[Fe(C$_4$H$_4$O$_6$)(OH)(H$_2$O)$_3$]⁻(aq), distorted trigonal bipyramidal, quintet, ligand bound by 1 carboxyl O, protonated at alcohol O ×2; ligand, in any protonation state: L-tartrate by ωB97M-V/SMD//B3LYP-D4 with no outer waters => intrinsic atomic orbital charge on Fe 1.39 e, intrinsic atomic orbital charge on the L-tartrate ligand -1.62 e, mean intrinsic atomic orbital charge per water ligand 0.00 e, intrinsic atomic orbital charge on the hydroxide ligand -0.76 e, intrinsic atomic orbital charge on the most positive H 0.420 e, spin population on Fe 3.75